Simulation summary

gallium(III) antimonide (GaSb) [F$\bar{4}$3m, No. 216], one-dimensional strain normal to (111), laterally clamped by r²SCAN → in-plane normal stress along [1$\bar{1}$0] at maximum stress (tension positive) 1.53 GPa, in-plane normal stress perpendicular to [1$\bar{1}$0] at maximum stress (tension positive) 1.53 GPa, smallest gallium–antimony separation at maximum stress between atoms that were neighbours at zero strain 2.71 Å, longest Ga-Sb distance at maximum stress among pairs that are neighbours in the undeformed lattice 3.04 Å
SiC [F-43m], in biaxial tension in (100), equal strains in the plane, free along its normal by r²SCAN → in-plane normal stress along [010] at maximum stress (tension positive) 55.2 GPa, in-plane normal stress perpendicular to [010] at maximum stress (tension positive) 55.2 GPa, smallest silicon–carbon separation at maximum stress between atoms that were neighbours at zero strain 2.15 Å, longest Si-C distance at maximum stress among pairs that are neighbours in the undeformed lattice 2.15 Å